DFT results

Ni4Al in I4/m; PET-OMat-S (machine-learned potential); C44: 116.2 GPa; Poisson's ratio (Hill): 0.314; longitudinal sound velocity v_l (polycrystalline): 6.132 km s⁻¹; S-wave velocity of the polycrystalline material: 3.193 km s⁻¹; Debye characteristic temperature from elastic data: 476.0 K
MgV2ZrO6 in R3, FM; WC; net spin moment: 0.40 μ_B/atom
Ta2CrCu in P4/mmm; PET-OMat-S (machine-learned potential) (remark: without LO-TO splitting); maximum zone-center phonon frequency (no LO-TO splitting): 263 cm^-1
SrMnSb in P4/nmm, under an applied pressure of 4.5 GPa; PBEsol; average DOS within approximately ±0.2 eV of the Fermi level: 0.932 states/eV per atom; spin polarization ratio near the Fermi energy: -72.67 %; G_VRH: 25.59 GPa; VRH Young's modulus: 68.22 GPa; C11: 105.5 GPa; C12: 36.96 GPa
Mg5Cd3 in Cmmm; MACE-MPA-0 (machine-learned potential); lowest zone-center optical phonon frequency (negative if imaginary): 43.73 cm^-1
nickel titanate (NiTiO3) in R32, R32 site ordering, fraction of unlike pairs = 75%; HSE06 (remark: doubtful: it includes the strain energy of another functional's geometry); energy relative to the R-3 ordering with 25% unlike pairs: 43.10 meV/atom
Zr2IrNiGe4 in Pm, +3% uniaxial strain along [001], other dimensions held; r2SCAN; average DOS within approximately ±0.2 eV of the Fermi level: 0.332 states/eV per atom; total energy per atom referenced to zero strain: 10.18 meV/atom; stress along the uniaxial loading direction (positive for tension): 6.183 GPa
La2Ag3Ni in Pmm2; r²SCAN+rVV10; average DOS within approximately ±0.2 eV of the Fermi level: 0.746 states/eV per atom
Mn4AuC2As in P-6m2; r2SCAN; net spin moment: 1.26 μ_B/atom
ScMnPd6 in P4/mmm; PBEsol; bulk modulus K: 173 GPa
Ti3Co7 in C2/m, at 10 GPa; r2SCAN; longest Ti bond length in the first coordination shell: 2.784 Å; change in cell volume: -4.023 %
MnFe3 in R-3m; PBEsol; a: 7.885 Å; c: 2.389 Å; density: 8.614 g/cc; nearest-neighbor distance averaged over all atoms: 2.389 Å
Pb3Sn2Se2Te3 in C2/m; PET-OMat-S (machine-learned potential); G_VRH: 19.31 GPa; VRH Young's modulus: 50.07 GPa; Poisson's ratio (Hill): 0.297; longitudinal sound velocity v_l (polycrystalline): 3.043 km s⁻¹; S-wave velocity of the polycrystalline material: 1.636 km s⁻¹; Debye characteristic temperature from elastic data: 170.9 K
Al2GeSe in I-42d; HSE06; electron effective mass m*: 0.33 m₀
Mn2SnAl in P4/mmm; PBEsol; lowest zone-center optical phonon frequency (negative if imaginary): 162.4 cm^-1
Ag2Bi2O2SSe in P4mm; rev-vdW-DF2; C13: 55.33 GPa; C33: 97.99 GPa; C44: 31.00 GPa; Poisson's ratio (Hill): 0.312; longitudinal sound velocity v_l (polycrystalline): 3.814 km s⁻¹; S-wave velocity of the polycrystalline material: 1.993 km s⁻¹